formula & system & functional & remark & q(EF = E_VBM), Si [e] & charge state of lowest formation energy at the Si conduction band minimum [e] \\
\hline
Si dangling bond (backed by three Si) near the interface of SiO2 on Si(001) under 1.5% biaxial compression & 0.9 Å on the silicon side of interface no. 2 & HISS & one site in one model; shallow levels aren't counted & 0.00 & -1 \\
interstitial H near the interfaces of HfO₂ over SiO₂ on Si(110) & 1.7 Å into the amorphous SiO2 from interface 4, the lower (110) face of Si against SiO2, bonded to 1 O at charge +1, bonded to 2 Hf at charge -1 & HISS & one site in one model; shallow levels aren't counted; its depth differs with its charge & 1 & -1 \\